DFT results

r2SCAN run on Mg4Zn3 in P6_3/m, #176 finished: volume = 18.1 Å³ per atom
BLYP run on CoPtNiSi3 in R3m, #160 finished: density of states within about 0.2 eV of the Fermi level = 0.504 states/eV per atom
LDA run on Ti7Nb3, thin (100)-oriented layer, ~13 Å thick, indexed on the ordered crystal's axes, outermost Ti replaced by Ta finished: density of states within about 0.2 eV of the Fermi level = 1.673 states/eV per atom
r2SCAN run on Sc6Rh5Ge in Immm, neutral Ge-on-Rh antisite (site 3 of 3), 24-atom cell finished: mean outward shift of the defect site's first shell of neighbours = 0.031 Å, largest shift of a host atom = 0.097 Å
AM05 run on Ni12ZnSb3 in P4/mmm, #123 (remark: doubtful: it includes the strain energy of another functional's geometry) finished: formation energy = -0.21 eV per atom
HISS+SOC run on CsAcS2 in R3m, #160, (11-20) surface, 8.8 Å thick layer finished: calculated smallest direct gap = 3.611 eV
HISS+SOC run on RaSnF6 in R-3, #148 (remark: doubtful) finished: hole mass (harmonic mean over directions) = 4.375 m_e
HSE06 run on RbScHgBr6 in P312, #149, (11-20) surface, 14.1 Å thick layer finished: electron affinity = 4.10 eV
DSH run on zinc-blende AlSb finished: calculated widest gap near the Fermi level = 1.866 eV, calculated gap between filled and empty levels = 1.866 eV [experiment: band gap = 1.6 eV (zincblende, 0 K)]
PBEsol run on CrPd14Ag in P4/mmm, neutral Pd vacancy (site 4 of 5), 32-atom cell, from the pure elements finished: formation energy = 1.40 eV
PBEsol+DMFT run on Zn2Cr3GaSe8 in R-3m, #166, neutral selenium vacancy (next to 2 Cr, 1 Ga and 1 Zn), supercell of 28 atoms (remark: not the ground state) finished: largest lasting moment of a d shell in the paramagnet = 3.984 μB, largest instantaneous moment of a d shell = 4.088 μB
HSE06 run on LaYGa2 in P4/mmm, #123, neutral yttrium antisite on the gallium site, 32 atoms per supercell, pure elements as reference (remark: doubtful: it includes the strain energy of another functional's geometry) finished: formation energy = 1.94 eV
r2SCAN run on PtTeCl2, sheet finished: ionization potential = 7.11 eV
r2SCAN run on Cu8Se in I4/mmm, #139, (100) surface, 11.7 Å thick layer (remark: doubtful: the cells may differ in a second way, such as a distortion that only some of them made, so their differences needn't come from the stated change) finished: work function = 4.94 eV
HSE06@PBE run on ZrS3 in P2_1/m, #11, freestanding sheet, 2-layer-thick film finished: calculated smallest direct gap = 2.171 eV [experiment: bulk ZrS3 (ZrSe3 type, P21/m): smallest direct gap = 2.57 eV (single crystal, E perpendicular to b, optical absorption)]
PBEsol+SOC run on FeCo2 in C2/m, #12, (001) surface, 4.0 Å thick layer finished: calculated band gap = 0.00 eV
PBEsol run on RbErO2 in R-3m, #166, (11-20) surface, 6.9 Å thick layer finished: mean distance to the nearest neighbour = 2.309 Å, distance between the film's outermost nuclei = 5.870 Å, shortest distance between two atoms = 2.083 Å
PET-MAD-S 1.6 (machine-learned potential) run on Y2Ag2Mg2Ga in Cm finished: shear modulus (Hill average) = 25.97 GPa, Young's modulus (Hill average) = 68.17 GPa, highest zone-centre vibration of the computed cell = 290.9 cm⁻¹, energy of mixing from Y2Ag2Ga3 and Y2Ag2Mg3 in the C2/m structure = 2.864 meV/atom, Poisson's ratio (Hill average) = 0.313, longitudinal speed of sound in a polycrystal = 4.151 km/s
HISS run on MgSc4PtCu2 in R-3m, (10-10) surface, 5.4 Å film finished: density of states within about 0.2 eV of the Fermi level = 0.597 states/eV per atom
PBEsol run on La2Sn5 in P2/m, neutral N interstitial, 28-atom cell, La-rich finished: formation energy = -0.13 eV
BLYP run on Ni5Al3 in Pbam, #55 (remark: doubtful: it includes the strain energy of another functional's geometry) finished: formation energy = -0.54 eV per atom
r2SCAN+SOC run on V9W in P2_1/m, #11, (100) surface, 14.0 Å thick layer (remark: doubtful: it includes the strain energy of another functional's geometry) finished: surface energy = 3.12 J/m²
LDA run on Ba3LaO4 in Pmn2_1, #31, (010) surface, 7.6 Å thick layer finished: density of states within about 0.2 eV of the Fermi level = 0.331 states/eV per atom
PET-OMat-S (machine-learned potential) run on Mg4Au5Al in P4/mmm, #123, neutral boron in an interstitial position, 40 atoms per supercell, pure elements as reference (remark: doubtful) finished: formation energy = 2.04 eV
PET-OMAD-S (machine-learned potential) run on cubic ZrAl3, vanadium replacing zirconium, 1/8 substitution finished: substitution energy = 1.61 eV
SOGGA run on YZrP2 in R-3m, #166, (11-20) surface, 13.3 Å thick layer (remark: doubtful: it includes the strain energy of another functional's geometry) finished: surface energy = 1.72 J/m²
optB88-vdW run on beta-MoGe2 in I4/mmm, #139 finished: density of states within about 0.4 eV of the Fermi level = 0.291 states/eV per atom
PBEsol run on Ta3B4 in Immm, Cl substituting for B (9-fold site), 1 in 20 finished: density of states within about 0.4 eV of the Fermi level = 0.287 states/eV per atom
HSE06 run on TiTaMn, thin (110)-oriented layer, thickness ≈ 11 Å, Fe substituted for the outermost Mn finished: density of states within about 0.2 eV of the Fermi level = 0.485 states/eV per atom
PBEsol run on SiO2 in P6_322, #182, gold replacing silicon, 1/12 substitution finished: net spin moment of the cell = 3 μB, largest spin moment on one atom = 0.917 μB
r2SCAN+rVV10 run on TaSn3S8 in P2/m, #10, neutral copper in an interstitial position, 24 atoms per supercell, pure elements as reference (remark: doubtful: it includes the strain energy of another functional's geometry) finished: formation energy = -0.19 eV
LDA run on Cd2OSe in Cmc2_1, #36, (100) surface, 9.3 Å thick layer finished: ionization potential = 5.57 eV